Computed values

the aqueous wet-etch step in which water, with help from H₂SO₄, breaks the Si-O bond of the low-k OSG model Si(CH₃)(OH)₂-OSiH₃ (3 further explicit waters, etchant at 1 mol/L, its parts already together, associative path) was studied in ωB97M-V/C-PCM//B3LYP-D4 (remark: this method missed its lab check; the change with temperature is unreliable), where its log10 of the Eyring rate constant per bond (s⁻¹) at 80 °C and 1 M preassociated etchant equals 0.5 and its log10 of the Eyring rate constant per bond (s⁻¹) at 160 °C and 1 M preassociated etchant equals 1.0.